Computed values

- orthorhombic Eu₂SiO₄ (europium(II) orthosilicate) (Pnma, no. 62): r2SCAN meta-GGA me* (DOS) 0.29 m₀, Nc at 300 K 4e+18 cm^-3, energy separation to the next conduction band of the same spin 0.60 eV, opposite-spin CB edge relative to the overall CB minimum 0.62 eV, hole density-of-states effective mass 35 m₀, effective density of states in the valence band at 300 K 5.1e+21 cm^-3
- Sr2PtHfO6 (Fm-3m): r2SCAN meta-GGA me* (DOS) 4.4 m₀, Nc at 300 K 2.3e+20 cm^-3, energy separation to the next conduction band 0.00 eV, hole eff. mass 1.9 m₀, hole density-of-states effective mass 10 m₀, effective density of states in the valence band at 300 K 8.5e+20 cm^-3
- rhombohedral ScBe₃As₃ (R3̄, no. 148): r2SCAN meta-GGA me* (DOS) 1.9 m₀, Nc at 300 K 6.7e+19 cm^-3, energy separation to the next conduction band 0.28 eV, hole eff. mass 0.23 m₀, hole density-of-states effective mass 0.48 m₀, effective density of states in the valence band at 300 K 8.4e+18 cm^-3
- orthorhombic BaSr₂H₆ (Immm, no. 71): r2SCAN meta-GGA me* (DOS) 1.1 m₀, Nc at 300 K 2.9e+19 cm^-3, energy separation to the next conduction band 0.84 eV, hole eff. mass 0.42 m₀, hole density-of-states effective mass 0.41 m₀, effective density of states in the valence band at 300 K 6.5e+18 cm^-3
- Rb2Li2ZrSe4 (C2/m): r2SCAN+rVV10 me* (DOS) 1.4 m₀, Nc at 300 K 4.3e+19 cm^-3, energy separation to the next conduction band 1.14 eV, hole eff. mass 0.75 m₀, hole density-of-states effective mass 1.8 m₀, effective density of states in the valence band at 300 K 6.1e+19 cm^-3
- trigonal Sc₄V₂O₉ (P3̄c1, no. 165): r2SCAN+U me* (DOS) 6.6 m₀, Nc at 300 K 4.3e+20 cm^-3, energy separation to the next conduction band of the same spin 0.00 eV, hole eff. mass 38 m₀, hole density-of-states effective mass 17 m₀, effective density of states in the valence band at 300 K 1.7e+21 cm^-3
- YCu2O4 (C2/c): r2SCAN meta-GGA me* (DOS) 1.6 m₀, Nc at 300 K 4.9e+19 cm^-3, energy separation to the next conduction band of the same spin 0.49 eV, hole eff. mass 5.2 m₀, hole density-of-states effective mass 7.5 m₀, effective density of states in the valence band at 300 K 5.2e+20 cm^-3
- K2PdAs2 (Cmcm): r2SCAN+rVV10 me* (DOS) 4.5 m₀, Nc at 300 K 2.4e+20 cm^-3, energy separation to the next conduction band 0.00 eV, hole eff. mass 0.88 m₀, hole density-of-states effective mass 4.3 m₀, effective density of states in the valence band at 300 K 2.3e+20 cm^-3
- orthorhombic Na₂PuF₆ (Immm, no. 71): r2SCAN meta-GGA me* (DOS) 13 m₀, Nc at 300 K 1.2e+21 cm^-3, energy separation to the next conduction band of the same spin 0.30 eV, opposite-spin CB edge relative to the overall CB minimum 0.93 eV, hole eff. mass 9.6 m₀, hole density-of-states effective mass 9.0 m₀
- orthorhombic YCuO₃ (Pnma, no. 62): r2SCAN meta-GGA me* (DOS) 2.6 m₀, Nc at 300 K 1e+20 cm^-3, energy separation to the next conduction band 0.14 eV, hole eff. mass 3.2 m₀, hole density-of-states effective mass 5.5 m₀, effective density of states in the valence band at 300 K 3.3e+20 cm^-3
- monoclinic Rb₃PuSb₂Te₆ (C2/m, no. 12): r2SCAN+rVV10 me* (DOS) 12 m₀, Nc at 300 K 1e+21 cm^-3, energy separation to the next conduction band of the same spin 0.00 eV, hole eff. mass 4.1 m₀, hole density-of-states effective mass 5.7 m₀, effective density of states in the valence band at 300 K 3.5e+20 cm^-3
- monoclinic Sr₃Ga₂Sb₄ (C2/c, no. 15): r2SCAN+rVV10 me* (DOS) 0.62 m₀, Nc at 300 K 1.2e+19 cm^-3, energy separation to the next conduction band 0.14 eV, hole eff. mass 0.26 m₀, hole density-of-states effective mass 0.28 m₀, effective density of states in the valence band at 300 K 3.8e+18 cm^-3
- trigonal ZnCoF₆ (P3̄1c, no. 163): r2SCAN+U me* (DOS) 15 m₀, Nc at 300 K 1.4e+21 cm^-3, energy separation to the next conduction band of the same spin 0.00 eV, hole eff. mass 14 m₀, hole density-of-states effective mass 12 m₀, effective density of states in the valence band at 300 K 1.1e+21 cm^-3
- trigonal LaRuSbO₆ (P312, no. 149): r2SCAN meta-GGA me* (DOS) 7.9 m₀, Nc at 300 K 5.5e+20 cm^-3, energy separation to the next conduction band of the same spin 0.17 eV, hole eff. mass 3.6 m₀, hole density-of-states effective mass 5.9 m₀, effective density of states in the valence band at 300 K 3.6e+20 cm^-3
- γ-nitrogen (N): r2SCAN+rVV10 me* (DOS) 1.4 m₀, Nc at 300 K 4.1e+19 cm^-3, energy separation to the next conduction band 0.89 eV, hole eff. mass 6.8 m₀, hole density-of-states effective mass 12 m₀, effective density of states in the valence band at 300 K 1e+21 cm^-3
- triclinic KHgF₆ (P1̄, no. 2): r2SCAN meta-GGA me* (DOS) 25 m₀, Nc at 300 K 3.2e+21 cm^-3, energy separation to the next conduction band of the same spin 0.11 eV, hole eff. mass 4.2 m₀, hole density-of-states effective mass 8.3 m₀, effective density of states in the valence band at 300 K 6.1e+20 cm^-3